{"compound": "gaseous Nb(SiH3)Cl4", "method": "ωB97X-D3(BJ)", "dipole moment μ [D]": 0.50}
{"compound": "gaseous Mn(C5H5)(CO)3", "system": "from the crystal with space group P21/c, 4 formula units per primitive cell", "method": "rev-vdW-DF2", "dipole moment μ [D]": 4.35, "average manganese–carbon bond length [Å]": 2.008}
{"compound": "gaseous NiF2", "method": "PBE0-D3(BJ)", "dipole moment μ [D]": 0.00, "HOMO energy level [eV]": -9.65, "calculated HOMO-LUMO gap [eV]": 5.54, "ZPE [kJ mol⁻¹]": 10.2, "standard molar entropy at 298 K [J/(mol K)]": 263}
{"compound": "gaseous Cu(allyl)", "system": "name: (allyl)copper", "method": "ωB97M-V without VV10//ωB97X-D3(BJ)", "μ [D]": 2.67}
{"compound": "gaseous RuH(SiHCl2)(CO)4", "method": "ωB97X-D3(BJ)", "dipole moment μ [D]": 3.75}
{"compound": "isolated neutral Mn–Kr atom pair", "system": "μ < 0 if Kr is δ−, lowest-energy electronic solution found", "method": "scalar-relativistic r²SCAN", "dipole moment at R = 2 Å [D]": 3.75, "dipole moment at R = 2.2 Å [D]": 3.56, "dipole moment at R = 2.4 Å [D]": 3.22, "dipole moment at R = 2.6 Å [D]": 2.76, "dipole moment at R = 2.8 Å [D]": 2.25, "dipole moment at R = 3 Å [D]": 1.75}
{"compound": "gaseous CH2F", "system": "name: fluoromethyl radical", "method": "ωB97M-V without VV10//ωB97X-D3(BJ)", "μ [D]": 1.30}
{"compound": "isolated neutral C–Al atom pair", "system": "μ < 0 if Al is δ−, lowest-energy electronic solution found", "method": "scalar-relativistic r²SCAN", "dipole moment at R = 0.07 Å [D]": 5.03, "dipole moment at R = 0.1 Å [D]": 6.02, "dipole moment at R = 0.125 Å [D]": 5.02, "dipole moment at R = 0.15 Å [D]": 0.49, "dipole moment at R = 0.2 Å [D]": -1.41, "dipole moment at R = 0.25 Å [D]": -2.19}
{"compound": "gaseous SbF", "method": "PBE0-D3(BJ)", "electric dipole moment [D]": 2.29, "HOMO energy level [eV]": -6.44, "calculated HOMO–LUMO gap [eV]": 3.58, "zero-point vibrational energy [kJ mol⁻¹]": 3.7, "standard molar entropy at 298 K [J/(mol K)]": 240, "strongest infrared absorption peak, harmonic wavenumber [cm^-1]": 612}
{"compound": "isolated neutral Si–Xe atom pair", "system": "μ < 0 if Xe is δ−, lowest-energy electronic solution found", "method": "scalar-relativistic r²SCAN", "dipole moment at R = 0.6 Å [D]": 1.12, "dipole moment at R = 0.7 Å [D]": 3.51, "dipole moment at R = 0.8 Å [D]": 4.47, "dipole moment at R = 0.9 Å [D]": 4.19, "dipole moment at R = 1 Å [D]": 4.11, "dipole moment at R = 1.1 Å [D]": 3.78}
{"compound": "gaseous AlCl2(Me-amd)", "system": "name: dichloro(N,N'-dimethylacetamidinato)aluminium", "method": "ωB97M-V without VV10//ωB97X-D3(BJ)", "μ [D]": 6.67}
{"compound": "gaseous Cu(EtCp)2", "method": "PBE0-D3(BJ)", "electric dipole moment [D]": 0.77, "HOMO energy level [eV]": -5.38, "calculated HOMO–LUMO gap [eV]": 2.56, "zero-point vibrational energy [kJ mol⁻¹]": 731.1, "standard molar entropy at 298 K [J/(mol K)]": 531, "strongest infrared absorption peak, harmonic wavenumber [cm^-1]": 3125}
{"compound": "gaseous BBr3(PMe3)", "method": "PBE0-D3(BJ)", "electric dipole moment [D]": 7.13, "HOMO energy level [eV]": -7.22, "calculated HOMO–LUMO gap [eV]": 6.61, "zero-point vibrational energy [kJ mol⁻¹]": 318.2, "standard molar entropy at 298 K [J/(mol K)]": 469, "strongest infrared absorption peak, harmonic wavenumber [cm^-1]": 649}
{"compound": "an isolated pair of neutral La and Tl atoms", "system": "lowest electronic state found, positive if the Tl end is positive", "method": "scalar-relativistic r²SCAN", "dipole moment at R = 1.5 Å [D]": -7.03, "dipole moment at R = 1.6 Å [D]": -7.36, "dipole moment at R = 1.8 Å [D]": -7.45, "dipole moment at R = 2 Å [D]": -7.19, "dipole moment at R = 2.2 Å [D]": -6.90, "dipole moment at R = 2.4 Å [D]": -2.16}
{"compound": "gaseous ScCl3(NCMe)", "system": "name: (acetonitrile)trichloroscandium", "method": "ωB97M-V without VV10//ωB97X-D3(BJ)", "μ [D]": 9.93}
{"compound": "gaseous SbMe2(NCO)", "method": "PBE0-D3(BJ)", "electric dipole moment [D]": 3.88, "HOMO energy level [eV]": -7.04, "calculated HOMO–LUMO gap [eV]": 6.00, "zero-point vibrational energy [kJ mol⁻¹]": 224.8, "standard molar entropy at 298 K [J/(mol K)]": 396, "strongest infrared absorption peak, harmonic wavenumber [cm^-1]": 2334}